Task: estimate the HSE06 on r²SCAN geometries result for an O atom (bonded to 4 In; 3.57 Å from the defect) at interstitial H (charge -1; as a hydroxyl; nearest metals Zn at 2.2 Å, In at 2.3 Å, In at 2.4 Å, In at 2.6 Å and Zn at 2.7 Å) in amorphous In-Zn oxide (In:Zn = 2:1) (remark: such values missed their lab check; a learned potential made the glass; it may ionize in a larger cell; metals trap two of the electrons, and in HSE06 such forms are almost never as stable as charge +1; includes a lasting rearrangement of the glass).
Answer: nuclear quadrupole coupling constant C_Q of ¹⁷O -1.44 MHz

Task: estimate the rev-vdW-DF2 result for H elimination from AlH$_3$(N(CH$_3$)$_3$)* on Rh(111) precovered by 11.9 Al/nm², yielding AlH$_2$(N(CH$_3$)$_3$)* + H* (supercell area of 1.01 nm²) (remark: this method missed its lab check on clean surfaces' barriers; the barrier may be too high, as the path starts above the reactants' lowest state; the surface itself rearranges; the layer rearranges into a higher form than its reference, and a lower one may exist; the search may have missed a lower arrangement of the layer).
Answer: E$_{TS}$ − E$_{IS}$, with the adsorbed reactant as initial state 0.60 eV, transition-state energy relative to the gas-phase reactant -1.12 eV and transition-state energy relative to that on the clean surface, both referenced to the gas phase 2.86 eV